Within MACE-MPA-0+D3(BJ) (machine-learned potential), Mg3NSb [Pm-3m] (at 5 GPa) is found to have a volume per atom of 15.2 A^3/atom. Within PET-OMAD-S (machine-learned potential), hexagonal FLaSe [P6̄m2, #187] (remark: without LO-TO splitting) is found to have a top zone-centre optical mode of 291 cm⁻¹. Zn2TiSnO6 [R3] was studied in MACE-MPA-0 (machine-learned potential), where its heat of formation equals -2.07 eV/atom. monoclinic Te₄TiZr [P2/m, #10] (under an applied pressure of 1.5 GPa) was studied in HSE06+D3(BJ), where its lowest zone-center optical phonon frequency (negative if imaginary) equals 79.18 cm⁻¹. Within TPSS, rhombohedral Al₄BNP₄ [R3m, #160] is found to have a calculated minimum direct energy gap of 0.646 eV. KBSiS4 [I-4] was studied in HLE16, where its calculated minimum direct energy gap equals 3.998 eV. rhombohedral Li₄Sb₂Sr [R3̄m, #166] was studied in rev-vdW-DF2, where its calculated band gap equals 0.58 eV. orthorhombic CoMo₂RuW [Fmm2, #42] was studied in DFT-PBEsol (remark: doubtful: the cell and its end members may not have kept one structure), where its mixing energy relative to WMo₂Co₂ and WMo₂Ru₂ in the I4mm structure equals -23.94 meV per atom. orthorhombic GeMg₂O₄ [Cmc2₁, #36] (fixed Mg₂SiO₄ cell) was studied in DFT-HSE06, where its calculated minimum direct energy gap equals 6.090 eV. In experiments on GeMg2O4 (spinel, Fd-3m), the optical gap is 5.1 eV (film, spectroscopic ellipsometry). monoclinic AlIn₃S₈ [Cm, #8] was studied in r2SCAN+D3(BJ), where its reciprocal of the direction-averaged inverse hole effective mass equals 0.811 m_0. Within DFT-PBEsol, cubic RhTeY [F4̄3m, #216] is found to have a volume per atom of 22.3 A^3/atom. half-Heusler GeInLi [F4̄3m, #216] was studied in DFT-r2SCAN, where its volume per atom equals 21.0 A^3/atom.